DFT results

LaSn2Pb (space group P4/mmm)
functional: WC
bulk modulus: 60 GPa